We ran DFT (r2SCAN) on a Ga atom (bonded to 4 O; 3.61 Å from the defect) at an O vacancy (charge +2; the missing O was bonded to 3 In and 1 Ga; nearest metals Ga at 2.1 Å, In at 2.3 Å, In at 2.6 Å, In at 2.6 Å and Ga at 3.3 Å) in amorphous InGaZnO4 of low density (5.53 g/cm³) (remark: such values missed their lab check; a learned potential made the glass; includes a lasting rearrangement of the glass; the sign means little, as η is near 1) and found that its quadrupole interaction constant C_Q of the ⁷¹Ga nucleus is -27.7 MHz and its η (EFG) is 0.99.